First-principles data

crystal & space group & method & E_f [eV atom⁻¹] \\
\hline
tetragonal Sc6CoIr3Sn2 & I4mm & GGA-PBEsol & -0.78 \\